According to ωB97M-V/SMD//B3LYP-D4, the aqueous oxidation of the Si-Si bond of SiF3-SiH2BH3⁻ (a cluster model of boron-doped silicon) by peracetic acid (3 further explicit waters, etchant at 1 mol/L, multistep oxidation) (remark: this method missed its lab check) has a ΔG‡ at 25 °C (maximum rise in G from the reactants or any prior minimum) of 71.6 kJ/mol, a log10 of the Eyring rate constant per bond (s⁻¹) at 25 °C and 1 M etchant of 0.2 and a common logarithm of the per-bond second-order rate constant k_2 in L mol⁻¹ s⁻¹ (Eyring theory, 25 °C, infinite dilution) of 0.2. According to rev-vdW-DF2//r2SCAN+rVV10, the reaction H(surface) + 1/2 I2(g) → I(surface) + 1/2 H2(g) on 4H-SiC(0001)–H (one H per topmost Si) after I substitution at 12.2 sites per nm² (surface area of 0.98 nm² per cell) (remark: r2SCAN+rVV10 missed its lab check on metals; a rebuilt layer, which a real surface needn't reach; on the hexagonally stacked one of this polytype's two terraces) has a mean energy of reaction for building up this coverage from zero of 0.65 eV.